phosphosilicate glass with one P to eight Si (modelled as Si32P4O74), reaction P-O + CH3OH → P-OCH3 + H-O of one molecule with one P-O bond, at one 1.56 Å bond picked as typical, with the attacked P bonded to 4 O, and the leaving O to 1 P and 1 Si at an angle of 144° to the bond, with the molecule beside it, before it reacts by r2SCAN+rVV10 (remark: the glass is a bond-switching model) => atoms-in-molecules (AIM) charge on the P undergoing attack 3.78 e, Bader charge q(O) of the leaving atom -1.60 e, Bader charge of the molecule-derived O -1.20 e, Bader effective charge of the H atom that undergoes transfer 0.64 e